With LDA on r2SCAN+rVV10 geometries, we obtain for the (010) 180° domain wall in orthorhombic Pca21 Hf$_{0.625}$Zr$_{0.375}$O$_2$ (tetragonal mode changing sign across the wall, no offset between polar layers, locally Pbca, one random occupation of a 168-site cell) (remark: not checked against measurements) a wall energy of -35 mJ/m² and a mean barrier for the wall to move one step, held flat (with oxygen crossing the cation plane) of 256 mJ/m².
Calculations on the (010) 180° domain wall in orthorhombic Pca21 ZrO$_2$ (with the tetragonal pattern reversed and the polar layers in register, which is locally Pbca, strained across the polar axis by 0% along a and +3% along b) with GGA-PBEsol (remark: not checked against measurements) yield a wall energy of 8.3 mJ/m², a barrier for the whole wall to move one step (with oxygen crossing the cation plane) of 209.8 mJ/m² and a change in polarization across the wall (with oxygen crossing the cation plane) of 135.2 μC/cm².
With r2SCAN+rVV10, we obtain for the 180° domain wall on (11-20) in wurtzite BN (the armchair inversion boundary, at -2% biaxial strain across the polar axis) (remark: not checked against measurements) a wall energy of 1039.4 mJ/m², a barrier for the whole wall to move one step of 1001.8 mJ/m², a field that removes the barrier for the whole wall to move at 0 K of 68 MV/cm and a change in polarization across the wall of 440.2 μC/cm².
With r²SCAN, we obtain for the (100) 180° domain wall in orthorhombic Pca21 HfO$_2$ (with the tetragonal pattern reversed and the polar layers in register, strained across the polar axis by 0% along a and +1.5% along b) (remark: not checked against measurements) a wall energy of 318.4 mJ/m², a barrier for the whole wall to move one step (with oxygen crossing the cation plane) of 24.4 mJ/m² and a change in polarization across the wall (with oxygen crossing the cation plane) of 139.5 μC/cm².